DFT results

compound	case	theory	remark	result
a-Al2O3 with a surface OH coverage of 7.2 per nm²	reaction iPrOH → OiPr* + H* (by O-H scission; iPrOH = isopropanol), surface cell area 1.11 nm²	r²SCAN+rVV10	one patch of a glass that a learned potential made; the product is barely a minimum; the slab has a lower form	length of the new H-O bond in the product 1.04 Å; length of the new O-Al bond in the product 1.79 Å
Cu2O(100) surface bearing 5.6 bridging OH groups per nm², representing the native oxide of copper	reaction Ru(cymene)(chd) → C16H21Ru* + H* (by C-H scission; Ru(cymene)(chd) = (1,3-cyclohexadiene)(p-cymene)ruthenium), surface cell area 1.43 nm²	r²SCAN+rVV10	-	length of the new H-O bond in the product 1.01 Å; length of the new C-Cu bond in the product 1.89 Å
amorphous SiO2 with 4.1 OH per nm², carrying the product of O-H* + MoO2Br2 → O-MoO2Br* + HBr	reaction MoO2Br* + H2 → MoHOBr(OH)*, 1.45 nm² cell	r²SCAN+rVV10	one patch of a glass that a learned potential made; the slab has a lower form	length of the new H-O bond in the product 0.98 Å; length of the new Mo-H bond in the product 1.70 Å
bare surface of amorphous InGaZnO4	reaction NH3 → NH2* + H* (dissociative adsorption), cell area 1.16 nm²	r²SCAN+rVV10	one patch of a glass that a learned potential made	length of the newly formed H–O bond in the product 0.96 Å; length of the newly formed N–Zn bond in the product 2.09 Å
a-TiO2 with a surface OH coverage of 4.1 per nm²	reaction C4H12NSi* + H2O → C4H13NOSi + H* at a full inhibitor layer of bis(dimethylamino)dimethylsilane (bound by SiMe2(NMe2)2 + H* → SiC4H12N* + C2H7N; 2.0 per nm²), surface cell area 1.46 nm²	r²SCAN+rVV10	one patch of a glass that a learned potential made	length of the new H-O bond in the product 0.96 Å
amorphous MoO3 with 4.1 OH per nm² (a model of molybdenum's native oxide)	reaction Ru(chd)(CO)3 → C9H7O3Ru* + H* (by C-H scission; Ru(chd)(CO)3 = tricarbonyl(1,3-cyclohexadiene)ruthenium), 1.46 nm² cell	r²SCAN+rVV10	one patch of a glass that a learned potential made	length of the new H-O bond in the product 1.00 Å; length of the new C-O bond in the product 1.56 Å
a-Ta2O5 with a surface OH coverage of 4.7 per nm²	reaction C3H9Si* + H2 → C3H10Si + H* at a full inhibitor layer of (dimethylamino)trimethylsilane (bound by SiMe3(NMe2) + H* → SiC3H9* + C2H7N; 3.9 per nm²), surface cell area 1.27 nm²	r²SCAN+rVV10	one patch of a glass that a learned potential made; the slab has a lower form	length of the new H-O bond in the product 0.96 Å
amorphous Si2N2O with 1.7 NH2, 3.4 OH and 3.4 NH per nm²	reaction O-H* + RuO4 → O-RuO3(OH)*, 1.18 nm² cell	r²SCAN+rVV10	its edge-sharing tetrahedra may be unusually reactive; one patch of a glass that a learned potential made; the slab has a lower form	length of the new H-O bond in the product 0.97 Å; length of the new Ru-O bond in the product 1.95 Å